First-principles data

With HSE06 on r2SCAN geometries, we obtain for an H atom (neighbours Zn at 1.54 Å (which has 3 O); nearest O at 2.44 and 2.61 Å) at an O vacancy holding one H (charge -1; as H on metal; the missing O was bonded to 2 In and 2 Zn; nearest metals In at 1.7 Å, Zn at 1.8 Å, In at 2.1 Å, Zn at 2.3 Å and Ga at 3.4 Å) in underdense amorphous InGaZnO4 of density 5.24 g/cm³ (remark: such values missed their lab check, which had only other elements; a learned potential made the glass; it may ionize in a larger cell; metals trap two of the electrons, and in HSE06 such forms are almost never as stable as charge +1) a ²H C_Q of 0.073 MHz and an asymmetry parameter η of the electric field gradient tensor of 0.04.
With r2SCAN+rVV10, we obtain for a gain peak (mostly the rock of CH3 bonded to N) in the infrared difference spectrum (after less before, reacting groups only, field normal to the surface, 20 cm-1 line width) of the step O-Hf(C5H5)(NMe2)2* → O-HfH(C5H5)(NMe2)* + MeN=CH2 (earlier: HfCp(NMe2)3 binds at O-H and loses NMe2 as HNMe2) on hydroxylated α-cristobalite SiO2(101) (single silanols, 4.9 OH/nm²) (1.6 nm² per periodic cell) (remark: not checked against measurements; the product may have lower forms) an IR intensity gain per cell, expressed as a single line of equal peak height of 6.6 km/mol.
Calculations on the reaction Ru(tmm)(CO)3 → C7H5O3Ru* + H* (by C-H scission; Ru(tmm)(CO)3 = tricarbonyl(trimethylenemethane)ruthenium) at a full inhibitor layer of (dimethylamino)trimethylsilane (bound by SiMe3(NMe2) → SiC5H14N* + ½ H2; 1.9 per nm²) on bare (0001) face of ruthenium (surface cell area 1.57 nm², p = 10 Pa) with transition-state theory on r2SCAN+rVV10 (remark: not checked against measurements; from a constrained structure, not a true saddle; the inhibitors move aside, over an unknown barrier; the rate leaves out the wait in a deeper state, so may be far too fast; the top may be a constrained point on the way into the layer; with estimated vibrations) yield a log10 of the net turnover frequency in s⁻¹ at 150 °C, neglecting competing reactions of -12.5, a log10 of the net turnover frequency in s⁻¹ at 250 °C, neglecting competing reactions of -10.4 and a log10 of the net turnover frequency in s⁻¹ at 350 °C, neglecting competing reactions of -9.0.
With one-shot HSE06 on r2SCAN+rVV10 orbitals and geometries, we obtain for a vacuum-separated HfO2 (101) slab containing 8 cation planes and constructed from the non-centrosymmetric orthorhombic structure (space group Pca2_1) (polar axis along c, 3 HF adsorbed on each surface per 36 Å² cell) (remark: not checked against measurements) a bulk energy of the parent phase with respect to monoclinic P21/c bulk of 71.9 meV per cation.